Crystal; Space group; System; Functional; Result
rhombohedral BaBiO3; R-3; Zr(Bi) center (site 1 of 2), 1/8 substitution; r²SCAN; substitution energy -7.5 eV
Mo7Ag; C2/m; Au substituting for Ag, 1 in 4; r²SCAN; "lattice constant a 5.479 Å; lattice constant b 8.902 Å; lattice constant c 5.488 Å; mean distance from the doped site to its 14 nearest neighbours 2.923 Å; change in volume per atom 0.060 %"